Compound & Symmetry & System & Method & Remark & Result \\
\hline
ordered Cs₀.₅Rb₀.₅PbF₃ & Pmc2₁ & element: F, temperature: 800, vacancies: 0 & PET-MAD corrected by r2SCAN, by classical dynamics & an upper limit, from simulated cells that differ widely & log₁₀ F tracer diffusivity (or upper bound) in the defect-free crystal at 800 K from MD with a DFT-corrected potential -6.43 cm²/s; log₁₀ of the 800 K F ionic conductivity σ (defect-free lattice, may be an upper limit) -1.72 log₁₀ of S/cm \\
PbBiF₅ & Pm & element: F, temperature: 800, vacancies: 0 & PET-MAD corrected by r2SCAN, by classical dynamics & - & log₁₀ F tracer diffusivity (or upper bound) in the defect-free crystal at 800 K from MD with a DFT-corrected potential -5.13 cm²/s; log₁₀ of the 800 K F ionic conductivity σ (defect-free lattice, may be an upper limit) 0.27 log₁₀ of S/cm; activation energy of fluorine self-diffusion in the defect-free crystal from molecular dynamics with a DFT-corrected interatomic potential 0.34 eV \\
ZrF₄ (zirconium fluoride) & P2₁/c & - & PET-MAD corrected by r2SCAN, by classical dynamics & an upper limit & log₁₀ F tracer diffusivity (or upper bound) in the defect-free crystal at 800 K from MD with a DFT-corrected potential -8.62 cm²/s; log₁₀ of the 800 K F ionic conductivity σ (defect-free lattice, may be an upper limit) -3.45 log₁₀ of S/cm \\
scheelite-type SrZnF₄ & - & element: F, temperature: 800, vacancies: 0 & PET-MAD corrected by r2SCAN, by classical dynamics & an upper limit & log₁₀ F tracer diffusivity (or upper bound) in the defect-free crystal at 800 K from MD with a DFT-corrected potential -8.57 cm²/s; log₁₀ of the 800 K F ionic conductivity σ (defect-free lattice, may be an upper limit) -3.10 log₁₀ of S/cm \\